- Ca$_{2}$WInO$_{6}$ [No. 225], 6 GPa: DFT (r2SCAN) unit cell dimension a 7.980 Å, calculated density 6.205 g/cm^3, mean distance to the closest neighbouring atom 2.120 Å, minimum first-shell distance around O 1.928 Å, maximum first-shell bond length around oxygen 2.062 Å, volume change -3.174 %
- VAu2 [Cmcm], +1.2% biaxial strain in the (010) plane: hybrid DFT (HSE06) (remark: doubtful) strain energy 3.427 meV per atom, direction-averaged in-plane stress σ$_{ip}$ (positive for tension) 2.559 GPa
- AgC$_{6}$F$_{5}$ [No. 63]: r²SCAN-L theoretical VBM–CBM gap 3.09 eV
- In$_{4}$B$_{2}$As$_{5}$Sb [No. 156]: DFT (r2SCAN) heat of formation 0.10 eV/atom
- LiScPdGe [No. 215], (111) biaxial strain, ε = -1.5%: DFT-PBEsol volume per atom 15.7 A^3/atom
- Mo3Ru3Ga2 [R3m], +2% biaxial strain in the (0001) plane: DFT (r2SCAN) theoretical VBM–CBM gap 0.00 eV
- Ca$_{2}$Ni$_{3}$CuGaSi [No. 156]: DFT-PBEsol softest optical mode frequency at q = 0 (negative if unstable) 51.75 cm⁻¹
- YPd$_{4}$Cu$_{2}$Si [No. 166], (0001) biaxial strain, ε = -0.75%: WC electronic density of states near the Fermi level (within about 0.2 eV) 0.461 states/eV per atom